## In4GaNAs4 (I-4m2, tetragonal)
PET-OMAD-S (machine-learned potential) results
polycrystalline shear modulus in the Voigt-Reuss-Hill approximation: 29.48 GPa
modulus of elasticity (Hill average): 76.97 GPa
elastic tensor component C11: 117.7 GPa
elastic tensor component C12: 30.96 GPa
elastic tensor component C13: 51.67 GPa
elastic tensor component C33: 90.07 GPa

## Zr4MoC5 (R-3m, rhombohedral), ε_[0001] = +1.6%, uniaxial
r2SCAN meta-GGA results
average lateral strain: -0.368 %

## Pb2GeSe3 (P-3m1, trigonal)
SCAN results
remark: doubtful: the gap is so narrow that the bands may be inverted
direction-averaged hole mass m_h (harmonic mean): 0.084 m_0

## CuPt-ordered Ga2PAs, under biaxial strain of +2.25% in the (0001) plane
PET-MAD-S 1.6 (machine-learned potential) results
lowest Γ-point phonon frequency excluding acoustic modes (imaginary reported as negative): 70.76 cm⁻¹

## Co3Ni4Cu (P3m1, trigonal), under biaxial strain of -1% in the (10-10) plane
DFT (PBEsol) results
unit-cell edge length c: 15.93 Å
crystallographic density D_x: 9.498 g/cm3
avg. NN distance r_NN: 2.417 Å
shortest Cu nearest-neighbour distance: 2.432 Å
distance from copper to the furthest atom in its first coordination sphere: 2.504 Å
strain perpendicular to the (10-10) plane: 0.808 %

## CuSn4 (Ccce), -3% biaxial strain in the (010) plane
DFT (PBEsol) results
calculated band gap: 0.00 eV

## V2Co3Cu3 (C2/m, monoclinic), ε_[001] = -4.5%, uniaxial
RPBE results
DOS within ~0.2 eV of E_F: 0.633 states/eV per atom

## Hf2PtS5Se, nanosheet
HSE06@PBE results
calculated band gap: 1.87 eV

## PbFCl-type ZrOS, under biaxial strain of -3.6% in the (110) plane
GLLB-SC results
direction-averaged hole mass m_h (harmonic mean): 0.550 m_0

## AgLi2N (P4/mmm, tetragonal)
DFT (PBEsol) results
compression modulus: 53 GPa

## Mg3Zn5Te8 (Pm, monoclinic)
DFT (PBE) results
average electron effective mass: 0.12 m_0

## Al4Se3S (P3m1, trigonal), ε_[11-20] = +1%, uniaxial
PBE+D3 results
V/N: 24.5 Å³ per atom